First-principles data

RPBE//r2SCAN+rVV10 predicts that the reaction Hf(DME)* + 4 Cl* → Hf vacancy + HfCl4(DME)(g) (DME = 1,2-dimethoxyethane) at a top Hf atom (originally bonded to 4 O and 3 Cl) on chlorinated m-HfO₂(-111) with 9.2 Cl/nm² (1.31 nm² surface cell) (remark: not checked against measurements; includes the strain of a crowded layer; may include a rearrangement of the surface) has an E_des(etch product) of 0.08 eV. ωB97M-V//r2SCAN+rVV10 predicts that the reaction Al(acac)3* → Al vacancy + Al(acac)3(g) at a top Al atom (originally bonded to 5 F) on α-AlF3(01-12) at its fivefold site (1.92 nm² cell) (remark: not checked against measurements; a state may be metastable) has an E_des(etch product) of 3.90 eV. r2SCAN+rVV10 predicts that the reaction Al(HCOO)2* + F* → Al vacancy + AlF(HCOO)2(g) at a top Al atom (originally bonded to 3 F and 3 O) on α-Al₂O₃(0001) slab with a fluorinated surface holding 10.2 F per nm² (1.37 nm² supercell with the surface rebuilt) (remark: not checked against measurements; the starting site has a lower form; the surface has many rebuilt forms, and lower ones may exist) has an E_des(etch product) of 5.98 eV.